Computed values

Crystal & Case & Functional & γ$_{surf}$ [J/m²] & experimental value \\
\hline
(101)-oriented elemental bismuth-IV surface & outermost layer Bi, subsurface Bi and Bi & r2SCAN+rVV10 & 0.42 & Bi (phase not stated): mean surface energy = 0.521 J/m² (512 K, in vacuum or argon) \\